Simulation summary

Compound  Space group  Theory  Density [g/cm³]  Energy above competing phases [meV/atom]  Cohesive energy [eV/atom]
Cs3CuO3  P6_3/m  r²SCAN  4.59  18  3.21
CsBi  P3_121  PBE  5.06  54  1.97